At the the study of doping limits (r2SCAN, against HSE06's band edges) level, Ga4GeSb2Te (I-42m) shows an n-type doping limit below the conduction band minimum of 0.46 eV and a p-type dopability limit above the valence band edge of -0.04 eV.
According to the study of doping limits (r2SCAN+rVV10, against HSE06's band edges), monoclinic AsP₆ (P2) has an n-type doping limit below the conduction band minimum of -0.18 eV.
At the the study of doping limits (r2SCAN, against HSE06's band edges) level, Zn2Al2S5 (P21) shows an n-type doping limit below the conduction band minimum of 1.19 eV and a p-type dopability limit above the valence band edge of 1.25 eV.
According to the study of doping limits (r2SCAN+rVV10, against HSE06's band edges), triclinic CuBi₃Cs₁₂O₁₁ (P1) has an n-type doping limit below the conduction band minimum of 0.65 eV.
At the the study of doping limits (r2SCAN, against HSE06's band edges) level, calcite-type InBO3 (R-3c) shows an n-type doping limit below the conduction band minimum of -0.68 eV.
According to the study of doping limits (r2SCAN+rVV10, against HSE06's band edges), cubic BiRb₃Se₃ (P2₁3) has an n-type doping limit below the conduction band minimum of 0.25 eV.
At the the study of doping limits (r2SCAN, against HSE06's band edges) level, SrCu2TiO4 (P-1) shows an n-type doping limit below the conduction band minimum of 1.33 eV.
At the the study of doping limits (r2SCAN+rVV10, against HSE06's band edges) level, monoclinic W₃SeS₅ (Cm) shows an n-type doping limit below the conduction band minimum of -0.94 eV and a p-type dopability limit above the valence band edge of -1.38 eV.
At the the study of doping limits (r2SCAN+rVV10, against HSE06's band edges) level, orthorhombic SnCdAg₂Te₂Se₂ (Fmm2) shows an n-type doping limit below the conduction band minimum of 0.01 eV and a p-type dopability limit above the valence band edge of 0.01 eV.
At the the study of doping limits (r2SCAN+rVV10, against HSE06's band edges) level, NaInGeSe4 (P1) shows an n-type doping limit below the conduction band minimum of 0.58 eV, a p-type dopability limit above the valence band edge of 1.08 eV and a lower of the n-type and p-type doping limits of 0.58 eV.
At the the study of doping limits (r2SCAN+rVV10, against HSE06's band edges) level, In2Ga3AlAs6 (Pc) shows an n-type doping limit below the conduction band minimum of -0.45 eV and a p-type dopability limit above the valence band edge of -0.54 eV.
According to the study of doping limits (r2SCAN, against HSE06's band edges), InO(OH) (Pmn21) has an n-type doping limit below the conduction band minimum of -0.38 eV.
According to the study of doping limits (r2SCAN+rVV10, against HSE06's band edges), Cd4Te2SeS (I-4) has an n-type doping limit below the conduction band minimum of -0.58 eV and a p-type dopability limit above the valence band edge of -0.16 eV.
At the the study of doping limits (r2SCAN, against HSE06's band edges) level, trigonal AgSbTeO₆ (P-31c) shows an n-type doping limit below the conduction band minimum of 0.06 eV and a p-type dopability limit above the valence band edge of 0.75 eV.
According to the study of doping limits (r2SCAN, against HSE06's band edges), Sr10V6O25 (P-6) has an n-type doping limit below the conduction band minimum of 0.72 eV.
At the the study of doping limits (r2SCAN, against HSE06's band edges) level, PbTi2O6 (C2/m) shows an n-type doping limit below the conduction band minimum of -0.50 eV and a p-type dopability limit above the valence band edge of 1.30 eV.
At the the study of doping limits (r2SCAN, against HSE06's band edges) level, enargite-type copper selenophosphate shows an n-type doping limit below the conduction band minimum of 0.59 eV, a p-type dopability limit above the valence band edge of -1.05 eV and a larger of the n-type and p-type doping limits of 0.59 eV.
According to the study of doping limits (r2SCAN, against HSE06's band edges), monoclinic Cu₂SiS₃ has an n-type doping limit below the conduction band minimum of 1.24 eV and a p-type dopability limit above the valence band edge of -0.43 eV.
At the the study of doping limits (r2SCAN+rVV10, against HSE06's band edges) level, tetragonal AlLaLi₂Te₄ (I-42m) shows an n-type doping limit below the conduction band minimum of 0.48 eV.
According to the study of doping limits (r2SCAN, against HSE06's band edges), Ba3PtO4 (Pmm2) has an n-type doping limit below the conduction band minimum of 0.32 eV and a p-type dopability limit above the valence band edge of -0.59 eV.
According to the study of doping limits (r2SCAN+rVV10, against HSE06's band edges), monoclinic In₂CdCu₂Se₅ (Cm) has an n-type doping limit below the conduction band minimum of -0.13 eV and a p-type dopability limit above the valence band edge of 0.04 eV.
According to the study of doping limits (r2SCAN, against HSE06's band edges), rhombohedral CaZnC₂O₆ (R-3) has an n-type doping limit below the conduction band minimum of 2.01 eV.
At the the study of doping limits (r2SCAN+rVV10, against HSE06's band edges) level, Ag2HgSnSe4 (Pmn21) shows an n-type doping limit below the conduction band minimum of -0.22 eV and a p-type dopability limit above the valence band edge of 0.17 eV.
At the the study of doping limits (r2SCAN+rVV10, against HSE06's band edges) level, beta-indium sesquiselenide (R-3m) shows an n-type doping limit below the conduction band minimum of -0.88 eV.
According to the study of doping limits (r2SCAN, against HSE06's band edges), orthorhombic Zn₅MgO₆ (Pmn2₁) has an n-type doping limit below the conduction band minimum of -1.42 eV and a p-type dopability limit above the valence band edge of 0.31 eV.
At the the study of doping limits (r2SCAN, against HSE06's band edges) level, hexagonal SnCuLa₃S₇ (P6₃) shows an n-type doping limit below the conduction band minimum of 0.79 eV, a p-type dopability limit above the valence band edge of 0.21 eV and a lower of the n-type and p-type doping limits of 0.21 eV.
At the the study of doping limits (r2SCAN+rVV10, against HSE06's band edges) level, orthorhombic thallic phosphate (Pnma) shows an n-type doping limit below the conduction band minimum of -0.44 eV.
According to the study of doping limits (r2SCAN+rVV10, against HSE06's band edges), SiAs4Te7 (P-3m1) has an n-type doping limit below the conduction band minimum of 0.89 eV and a p-type dopability limit above the valence band edge of 0.46 eV.
At the the study of doping limits (r2SCAN+rVV10, against HSE06's band edges) level, monoclinic ZrHfI₈ (C2) shows an n-type doping limit below the conduction band minimum of -0.59 eV.
According to the study of doping limits (r2SCAN+rVV10, against HSE06's band edges), trigonal Ni₄Y₇Sb₃Te₆ (P31m) has an n-type doping limit below the conduction band minimum of -0.58 eV.
At the the study of doping limits (r2SCAN, against HSE06's band edges) level, monoclinic ZnTeO₄ (P2/c) shows an n-type doping limit below the conduction band minimum of -0.77 eV, a p-type dopability limit above the valence band edge of 1.52 eV and a lower of the n-type and p-type doping limits of -0.77 eV.
At the the study of doping limits (r2SCAN, against HSE06's band edges) level, thenardite-type cadmium orthosilicate shows an n-type doping limit below the conduction band minimum of -0.88 eV.